6-layer stack of BN in Ab Bc Ca Ab Bc Ab stacking, sites lettered from the bottom, anions in capitals by optB86b-vdW (remark: not checked against measurements) → average electrostatic potential at the atoms of layer 2 relative to those of layer 1 (layers numbered from the bottom) 163.2 mV, average electrostatic potential at the atoms of layer 3 relative to those of layer 2 (layers numbered from the bottom) 147.4 mV, average electrostatic potential at the atoms of layer 4 relative to those of layer 3 (layers numbered from the bottom) 146.3 mV, average electrostatic potential at the atoms of layer 5 relative to those of layer 4 (layers numbered from the bottom) 138.6 mV, average electrostatic potential at the atoms of layer 6 relative to those of layer 5 (layers numbered from the bottom) -156.9 mV
a 4-layer stack of GaS in AbbA BccB CbbC AccA stacking, sites lettered from the bottom, anions in capitals by rev-vdW-DF2 (remark: not checked against measurements) → average electrostatic potential at the atoms of layer 2 relative to those of layer 1 (layers numbered from the bottom) -7.7 mV, average electrostatic potential at the atoms of layer 3 relative to those of layer 2 (layers numbered from the bottom) 0.0 mV, average electrostatic potential at the atoms of layer 4 relative to those of layer 3 (layers numbered from the bottom) 7.8 mV
4-layer stack of MoSi2N4 in AbBcBbA BcCaCcB CaAbAaC BcCaCcB stacking, sites lettered from the bottom, anions in capitals by rev-vdW-DF2 (remark: not checked against measurements) → average electrostatic potential at the atoms of layer 2 relative to those of layer 1 (layers numbered from the bottom) 137.0 mV, average electrostatic potential at the atoms of layer 3 relative to those of layer 2 (layers numbered from the bottom) 134.0 mV, average electrostatic potential at the atoms of layer 4 relative to those of layer 3 (layers numbered from the bottom) -133.8 mV
AbA–BcB–AbA–CaC–BcB–CaC-stacked 6-layer WS2 slab, sites lettered from the bottom, anions in capitals by HSE06 on r2SCAN+rVV10 geometries (remark: not checked against measurements) → average electrostatic potential at the atoms of layer 2 relative to those of layer 1 (layers numbered from the bottom) -41.1 mV, average electrostatic potential at the atoms of layer 3 relative to those of layer 2 (layers numbered from the bottom) 49.3 mV, average electrostatic potential at the atoms of layer 4 relative to those of layer 3 (layers numbered from the bottom) 49.6 mV, average electrostatic potential at the atoms of layer 5 relative to those of layer 4 (layers numbered from the bottom) 48.9 mV, average electrostatic potential at the atoms of layer 6 relative to those of layer 5 (layers numbered from the bottom) -54.0 mV
5L MoSe2 (AbA BcB AbA BcB CaC), sites lettered from the bottom, anions in capitals by optB86b-vdW (remark: not checked against measurements) → average electrostatic potential at the atoms of layer 2 relative to those of layer 1 (layers numbered from the bottom) -39.4 mV, average electrostatic potential at the atoms of layer 3 relative to those of layer 2 (layers numbered from the bottom) 47.6 mV, average electrostatic potential at the atoms of layer 4 relative to those of layer 3 (layers numbered from the bottom) -50.5 mV, average electrostatic potential at the atoms of layer 5 relative to those of layer 4 (layers numbered from the bottom) -60.1 mV
4-layer stack of WSi2N4 in AbBcBbA CaAbAaC AbBcBbA BcCaCcB stacking, sites lettered from the bottom, anions in capitals by rev-vdW-DF2 with spin-orbit coupling (remark: not checked against measurements) → average electrostatic potential at the atoms of layer 2 relative to those of layer 1 (layers numbered from the bottom) -132.3 mV, average electrostatic potential at the atoms of layer 3 relative to those of layer 2 (layers numbered from the bottom) 136.4 mV, average electrostatic potential at the atoms of layer 4 relative to those of layer 3 (layers numbered from the bottom) 135.6 mV